As measured, unstrained C (diamond, Fd-3m) has a highest zone-centre phonon of 1332 cm⁻¹ (single crystal, T2g, Raman). r2SCAN+D4 predicts that cubic diamond (carbon) (+2.4% uniaxial strain along [111]) (remark: without LO-TO splitting) has a top optical phonon of 1325 cm⁻¹.
GGA-PBEsol gives ordered Zn0.25Hg0.75S0.5Te0.5 [R3m] (on the lattice of CdHg3S2Te2) (remark: without LO-TO splitting) a top optical phonon of 253 cm⁻¹.
GFN1-xTB (tight binding) predicts that Pb3CdSe2Te2 [R-3m] (remark: without LO-TO splitting) has a top optical phonon of 171 cm⁻¹.
HSE predicts that CaTiF6 [Fm-3m] (remark: without LO-TO splitting) has a top optical phonon of 658 cm⁻¹.
PET-MAD-S 1.6 (machine-learned potential) gives Ra2TlTaO6 [Fm-3m] (remark: without LO-TO splitting) a top optical phonon of 743 cm⁻¹.
SevenNet-0 (machine-learned potential) predicts that ZnTa2O6 [P42/mnm] (remark: without LO-TO splitting) has a top optical phonon of 847 cm⁻¹.
r²SCAN predicts that Sc2AsN [P4/mmm] (remark: without LO-TO splitting) has a top optical phonon of 392 cm⁻¹.
HSE predicts that orthorhombic cadmium stannate (+2.4% shear strain between [001] and [010]) (remark: without LO-TO splitting) has a top optical phonon of 625 cm⁻¹.
GGA-PBEsol predicts that AcAg2BS4 [I222] (-3.6% uniaxial strain along [100]) (remark: without LO-TO splitting) has a top optical phonon of 648 cm⁻¹.
AM05 predicts that NaIn3 [I4/mmm] (remark: without LO-TO splitting) has a top optical phonon of 176 cm⁻¹.
r²SCAN predicts that ordered AlAs0.25Sb0.75 [Pmm2] (remark: without LO-TO splitting) has a top optical phonon of 354 cm⁻¹.
r²SCAN predicts that HfRhBi [F-43m] (remark: without LO-TO splitting) has a top optical phonon of 185 cm⁻¹.
r²SCAN gives AuAlS2 [I4/mcm] (on the lattice of InAlS2) (remark: without LO-TO splitting) a top optical phonon of 478 cm⁻¹.
PET-MAD-S 1.6+D3(BJ) (machine-learned potential) gives BaZnH2O2At2 [Cm] (remark: without LO-TO splitting) a top optical phonon of 3680 cm⁻¹.
r²SCAN predicts that Mo2NiGa [F-43m] (on the lattice of Fe2NiGa) (remark: without LO-TO splitting) has a top optical phonon of 318 cm⁻¹.
GGA-PBEsol gives cadmium diarsenide [P4_32_12] (remark: without LO-TO splitting) a top optical phonon of 263 cm⁻¹.